First-principles data

orthorhombic Hf6Zr2CN7 (Pmmm), substitutional O on the N site (site 5 of 5), sublattice concentration 1/14 by HSE => density of states within about 0.4 eV of the Fermi level 0.243 states/eV per atom
L12 Pt3In, substitutional Bi on the Pt site, doped with 16.7% bismuth by HSE12 => density of states within about 0.4 eV of the Fermi level 0.269 states/eV per atom
TaV5Si2 (P-4m2) by GGA-PBEsol => density of states within about 0.4 eV of the Fermi level 1.201 states/eV per atom, shear modulus (Hill average) 63.45 GPa, Young's modulus (Hill average) 172.7 GPa, highest zone-centre vibration of the computed cell 356.6 cm⁻¹, energy of mixing from V3Si and Ta3Si in the Pm-3n structure 32.53 meV/atom, Poisson's ratio (Hill average) 0.360
Co7Ni2Cu (P3m1), Ru substituting for Co (site 4 of 7), 14.3% Ru by GGA-PBEsol => density of states within about 0.4 eV of the Fermi level 1.059 states/eV per atom, spin polarisation near the Fermi level -42.37 %, net spin moment of the cell 10.42 μB, largest spin moment on one atom 1.702 μB
hexagonal Ti2Sn (P6_3/mmc), substitutional Ag on the Sn site, sublattice concentration 1/12 by GGA-PBEsol => density of states within about 0.4 eV of the Fermi level 1.005 states/eV per atom
YRu4As12 (Im-3) by vdW-DF3-opt2 => density of states within about 0.4 eV of the Fermi level 0.405 states/eV per atom
tetragonal ZrNb2Al (P4/mmm), substitutional Sn on the Al site, sublattice concentration 1/8 by TASK => density of states within about 0.4 eV of the Fermi level 0.815 states/eV per atom
tetragonal Co2ZrSi2 (I4/mmm), substitutional Zn on the Co site, sublattice concentration 1/10 by N12 => density of states within about 0.4 eV of the Fermi level 0.614 states/eV per atom